Simulation summary

Task: estimate the r2SCAN result for a Mo<sub>Re</sub> center in orthorhombic ReTa [Cmmm] (1 in every 16 substituted).
Answer: DOS within ~0.4 eV of E<sub>F</sub> 0.487 states/eV per atom

Q: What does PBE give for a Zn<sub>Ni</sub> center in tetragonal Co<sub>2</sub>FeNi [P4/mmm] (25% Zn substitution)?
A: The DOS within ~0.4 eV of E<sub>F</sub> is 0.922 states/eV per atom, the spin polarisation in the vicinity of the Fermi level is -52.57 %, the total spin magnetic moment of the cell is 24.66 μB and the largest local magnetic moment (spin contribution) is 2.647 μB.

Q: What does vdW-DF-C09 give for a free-standing 2D crystal of S<sub>2</sub>Se<sub>2</sub>SnZr?
A: The DOS within ~0.4 eV of E<sub>F</sub> is 0.159 states/eV per atom.

Q: What does LDA give for a S<sub>Br</sub> center (site 1 of 2) in orthorhombic Br<sub>3</sub>Cl<sub>3</sub>Ru<sub>2</sub> [Amm2] (16.7% S substitution) (remark: doubtful: the average over energy may be far from the value at the Fermi level itself, and can even change the other way)?
A: The DOS within ~0.4 eV of E<sub>F</sub> is 0.681 states/eV per atom.

Task: estimate the PBEsol result for a free-standing 2D crystal of NiSe<sub>10</sub>Ta<sub>4</sub>Zn.
Answer: DOS within ~0.4 eV of E<sub>F</sub> 0.423 states/eV per atom

Task: estimate the r2SCAN result for rock-salt NPa.
Answer: DOS within ~0.4 eV of E<sub>F</sub> 0.625 states/eV per atom

Q: What does PBEsol give for tetragonal MoTe<sub>8</sub>Zr [P422]?
A: The DOS within ~0.4 eV of E<sub>F</sub> is 0.344 states/eV per atom.

Task: estimate the optB88-vdW result for a neutral V<sub>C</sub> center (next to 4 Hf and 2 Zr) in orthorhombic C<sub>4</sub>Hf<sub>3</sub>Zr [Cmmm] (32-atom supercell).
Answer: DOS within ~0.4 eV of E<sub>F</sub> 0.176 states/eV per atom

Q: What does r2SCAN give for hexagonal GePd<sub>12</sub>Si<sub>3</sub>Zr<sub>2</sub> [P-6]?
A: The DOS within ~0.4 eV of E<sub>F</sub> is 0.342 states/eV per atom.

Q: What does optB88-vdW give for a Zn<sub>Co</sub> center in tetragonal CoLi<sub>2</sub>MnP<sub>2</sub> [P-4m2] (1 in every 8 substituted)?
A: The DOS within ~0.4 eV of E<sub>F</sub> is 0.502 states/eV per atom.

Task: estimate the PBEsol result for an As<sub>Si</sub> center in tetragonal Mn<sub>2</sub>Si<sub>2</sub>Sm [I4/mmm] (1 in every 10 substituted) (remark: doubtful).
Answer: DOS within ~0.4 eV of E<sub>F</sub> 1.728 states/eV per atom and spin polarisation in the vicinity of the Fermi level 59.55 %

Task: estimate the r2SCAN result for GeSi2C2Sn [P3m1].
Answer: DOS within ~0.4 eV of E<sub>F</sub> 0.089 states/eV per atom